Calculated properties

Compound; Case; Theory; Remark; Quadrupole coupling C_Q of ¹⁷O [MHz]; Field-gradient asymmetry η
In-Ga-O in the amorphous phase (In:Ga at. ratio 2:1); "O atom (bonded to 3 In; 3.95 Å from the defect) at interstitial H (charge -1; as a hydroxyl; nearest metals In at 2.4 Å, In at 2.5 Å, In at 2.6 Å, Ga at 2.8 Å and In at 3.1 Å)"; DFT-r2SCAN; "such values missed their lab check; a learned potential made the glass; the structure isn't a minimum in HSE06; it may ionize in a larger cell; metals trap two of the electrons, and in HSE06 such forms are almost never as stable as charge +1"; 3.80; 0.55